DFT results

transition-state theory on r2SCAN+rVV10 (no better than guessing on published processes) run on clean TiC(100) vs. a-SiO2 with 4.1 OH/nm², initial uptake of HfCl4 after the inhibitor (dimethylamino)trimethylsilane (100 Pa; a full layer wherever it stays), p_precursor = 10 Pa (remark: this method missed its lab check on sticking probabilities; first steps on ideal surfaces, not a film's selectivity; one patch of a glass that a learned potential made; the slab has a lower form; this approach missed its lab check on selectivity; uptake on SiO2 may be too high; uptake on TiC(100) may be too high) finished: base-10 logarithm of the TiC(100)-to-SiO2 uptake rate ratio at 150 °C = 13.7, base-10 logarithm of the TiC(100)-to-SiO2 uptake rate ratio at 250 °C = 12.0